Calculated properties

According to r2SCAN meta-GGA, CuZn3 (Cmcm) has a perceptual lightness L* of 81, a CIE a* of -6, a b* of -9 and a C*_ab of 11.
At the r²SCAN shifted to the HSE06 gap level, CuSeO₃ (P2₁/c) shows an absorption threshold for vertical transitions at α = 1 μm⁻¹ of 3.71 eV, a theoretical absorption onset energy minus bandgap of 0.07 eV, an absorption threshold for vertical transitions at α = 10 μm⁻¹ of 3.91 eV, an absorption coefficient at 589 nm from direct transitions of 0.00 per μm and a theoretical maximum power conversion efficiency of a 0.5 μm thick solar cell from direct absorption of 0.6 %.
At the r2SCAN meta-GGA level, Pd₁₃Ga₅ (C2/m) (remark: metallic, and in good metals electrons carry most of the heat) shows a ratio of bulk to shear moduli (K/G) of 3.18, a speed of sound (longitudinal) of 4.70 km/s, a transverse wave speed c_T of 2.21 km/s, an average acoustic velocity of 2.49 km/s, a Debye temperature of 303 K and a minimum lattice thermal conductivity of 0.85 W/m·K.
According to r2SCAN meta-GGA, strontium hexaferrite (SrFe₁₂O₁₉) has a Curie point T_c of 752 K, a mean-field ordering temperature of 1090 K, a paramagnetic Curie temperature θ_p of -1280 K, a spin wave stiffness parameter D_sw of 557 meV Å² and an exchange stiffness parameter of 13 pJ/m. Experiment gives it a Curie temperature of 462 °C, or 735 K (magnetoplumbite (M-type)).